Calculated properties

ordered Ba0.5Ca0.5H2 (No. 31); HSE06@PBE; calculated band gap: 3.5 eV